Simulation summary

With DFT-PBEsol, we obtain for Cd3ZnSe4 in No. 156 (+3% shear deformation between [11-20] and [1-100]) a calculated electronic band gap of 0.38 eV. In experiments on MgF2 (P42/mnm), the band gap is 12.2 eV. With GW (G₀W₀@PBE), we obtain for rutile MgF2 in P42/mnm a calculated electronic band gap of 11.07 eV. In the lab, unstrained Se0.5Te0.5 (alloy, P3121) shows an optical gap of 0.75 eV (approximate, nominal composition, optical absorption). Calculations on TeSe in P3221 (+1.6% biaxial strain in the (0001) plane) with DFT (LDA) yield a calculated electronic band gap of 0.16 eV. With mBJ, we obtain for Hf2ZrTiO8 in Amm2 a calculated electronic band gap of 3.63 eV.